First-principles data

We ran PBEsol+D3(BJ)-ATM on LaNpAu4Ge4 [Cmmm] and found that its volume per atom is 19.0 Å3/atom.
We ran HSE on the neutral hydrogen interstitial (H_i) in YAlSn2 [P4/mmm] (32 atoms/cell) and found that its density of states within about 0.4 eV of the Fermi energy is 0.376 states/eV per atom.
When a neutral vacancy on the cobalt sublattice (V_Co) (site 3 of 3) in La2Co3NiSi4 [P-4m2] (30 atoms/cell) is calculated with GGA-PBEsol, the density of states within about 0.4 eV of the Fermi energy is 0.801 states/eV per atom, the DOS spin polarization near E_F is 1.21 %, the cell spin magnetic moment is 1.171 μ_B and the largest local spin magnetic moment μ_spin is 0.387 μ_B.
When MoWO4F4 [C2/m] is calculated with rev-vdW-DF2, the WO2F2–MoO2F2 mixing energy (Cmcm endmembers as reference) is 6.053 meV per atom.
When Pb8Sn2S8TeSe [Amm2] is calculated with revTPSS (remark: doubtful: it includes the strain energy of another functional's geometry), the formation enthalpy is -0.51 eV atom⁻¹.
We ran DFT-LDA on the (11-20) surface of C40 TaSi2 [P6422] (3.2 Å film) (remark: doubtful: it includes the strain energy of another functional's geometry) and found that its surface formation energy is 2.47 J/m2.
When Cu4InSb [F-43m] is calculated with LC-ωPBE, the calculated highest occupied to lowest unoccupied eigenvalue gap is 0.000 eV.
When a Mg2CuInS4(100) slab [I-42m] (5.6 Å thick film) is calculated with HSEsol (remark: doubtful: it includes the strain energy of another functional's geometry), the surface formation energy is 1.13 J/m2.
We ran DFT-LDA on a BaZnSe2(101) slab [P4_2/m] (4.3 Å thick film) and found that its VBM depth below vacuum is 4.90 eV.
We ran rMS-RPBEl on a Mg2B(010) slab [C2/m] (9.4 Å thick film) and found that its work function is 3.58 eV.
When MoPd8 [I4/mmm] is calculated with MGGAC, the density of states within about 0.2 eV of the Fermi energy is 0.808 states/eV per atom.
When a NiTeS2(11-20) slab [R-3m] (5.1 Å thick film) is calculated with MACE-MPA-0 (machine-learned potential), the surface formation energy is 0.36 J/m2.